Calculated properties

thermal ALD of MoSi2 on Si-terminated hexagonal MoSi2(10-11) from Mo(N(CH3)2)4, then SiH3CH3, doses: 10 Pa for 2 s then 100 Pa for 10 s, with 5 s purges by a mean-field microkinetic model on rev-vdW-DF2 (worse than guessing on published processes) (remark: this model missed its lab check; growth from the precursor alone may be false; the model has no sink for the precursor's carbon, so any that stays limits growth; saturation is unsure, as dense layers rebuild the surface; no growth of MoSi2, with solid C favoured; that may be false, as this functional puts deposition too far uphill; the precursor alone deposits more if its residues can form a compound) → net per-cycle Mo growth at 400 °C 0.00 atoms/nm², net per-cycle Si growth at 400 °C 0.00 atoms/nm²
thermal ALD of Mo<sub>5</sub>Si<sub>3</sub> on Mo<sub>5</sub>Si<sub>3</sub>(110) with Si termination, Mo((CH<sub>3</sub>)<sub>3</sub>CN)2(N(CH<sub>3</sub>)<sub>2</sub>)2 then Si<sub>2</sub>H<sub>6</sub>, doses: 10 Pa for 2 s then 100 Pa for 10 s, with 5 s purges by a mean-field microkinetic model on r2SCAN+rVV10//rev-vdW-DF2 (worse than guessing on published processes) (remark: this model missed its lab check; growth from the precursor alone may be false; the model has no sink for the precursor's carbon, so any that stays limits growth; saturation is unsure, as dense layers rebuild the surface; no growth of Mo5Si3, with solid Si3N4 favoured; that may be false, as this functional puts deposition too far uphill) → net per-cycle Mo growth at 400 °C 0.00 atoms/nm², net per-cycle Si growth at 400 °C 0.00 atoms/nm²
thermal ALD of Mo on Mo(111) using MoO<sub>2</sub>(acac)2 followed by N<sub>2</sub>H<sub>4</sub>, doses: 10 Pa for 2 s then 100 Pa for 10 s, with 5 s purges, acac: acetylacetonate by a mean-field microkinetic model on optB88-vdW//rev-vdW-DF2 (worse than guessing on published processes) (remark: this model missed its lab check; the precursor already loosens a ligand as it lands; the model has no sink for the precursor's carbon, so any that stays limits growth; saturation is unsure, as dense layers rebuild the surface; no growth of Mo, with solid C favoured; that may be false, as this functional puts deposition too far uphill) → net per-cycle Mo growth at 100 °C 0.00 atoms/nm², net per-cycle Mo growth at 200 °C 0.00 atoms/nm²